When olivine-type Mn<sub>2</sub>SiS<sub>4</sub> is calculated with DFT (r2SCAN), the NN Si–S separation is 2.11 Å and the NN Mn–S separation is 2.52 Å.

When KBSe<sub>3</sub> [Cc, No. 9] is calculated with r2SCAN+rVV10, the NN B–Se separation is 2.05 Å and the NN K–Se separation is 3.33 Å.

We ran DFT (r2SCAN) on Hf6Zn5Al [Immm] and found that its NN Hf–Zn separation is 2.83 Å and its NN Hf–Al separation is 2.87 Å.

When GdAuOSe [Cmme, No. 67] is calculated with DFT (r2SCAN), the NN Gd–O separation is 2.30 Å and the NN Au–Se separation is 2.52 Å.

We ran r2SCAN+rVV10 on C12H18O5 [P-1] and found that its NN H–O separation is 1.01 Å, its NN C–H separation is 1.08 Å, its NN C–O separation is 1.24 Å and its first-neighbor distance r(C–C) is 1.34 Å.

When ordered Hf<sub>0.5</sub>Zr<sub>0.5</sub>As [P6<sub>3</sub>mc, No. 186] is calculated with DFT (r2SCAN), the NN Hf–As separation is 2.65 Å and the NN Zr–As separation is 2.68 Å.

We ran r2SCAN+rVV10 on PaOSI [R3m] and found that its NN Pa–O separation is 2.24 Å, its NN Pa–S separation is 2.76 Å and its NN O–I separation is 3.17 Å.

When 3R-niobium(IV) sulfide is calculated with r2SCAN+rVV10, the NN Nb–S separation is 2.48 Å.

We ran r2SCAN+U+rVV10 on C12H24Cl2N4NiO18Sr2 [P-1] and found that its NN O–H separation is 0.97 Å, its NN C–H separation is 1.08 Å, its NN C–O separation is 1.24 Å, its NN C–N separation is 1.33 Å, its NN Ni–N separation is 2.04 Å and its NN H–Cl separation is 2.06 Å.

We ran DFT (r2SCAN) on Cs<sub>2</sub>NaAsF<sub>6</sub> [Fm-3m, No. 225] and found that its NN As–F separation is 2.07 Å, its NN Na–F separation is 2.36 Å and its NN Cs–F separation is 3.14 Å.

We ran DFT (r2SCAN) on Sc<sub>4</sub>GaSnO [Cmcm, No. 63] and found that its NN Sc–O separation is 2.12 Å, its NN Sc–Ga separation is 2.88 Å and its NN Sc–Sn separation is 2.94 Å.

When ordered HfGe<sub>0.5</sub>Si<sub>0.5</sub> [P2<sub>1</sub>/m, No. 11] is calculated with DFT (r2SCAN), the NN Ge–Si separation is 2.51 Å and the NN Hf–Si separation is 2.67 Å.

We ran r2SCAN+U on CoFeCm<sub>2</sub>O<sub>6</sub> [P2<sub>1</sub>/c, No. 14] and found that its NN Co–O separation is 1.94 Å, its NN Fe–O separation is 2.00 Å and its Cm–O nearest-neighbor distance is 2.33 Å.

We ran DFT (r2SCAN) on InPO4 [C2221] and found that its NN P–O separation is 1.54 Å and its NN In–O separation is 2.07 Å.

When LiMnAlO<sub>4</sub> [Imma, No. 74] is calculated with r2SCAN+U, the NN Al–O separation is 1.90 Å, the NN Li–O separation is 1.90 Å and the NN Mn–O separation is 1.90 Å.

We ran DFT (r2SCAN) on TiAgIn [Cmcm, No. 63] and found that its first-neighbor distance r(Ti–Ti) is 2.86 Å and its NN Ag–In separation is 2.87 Å.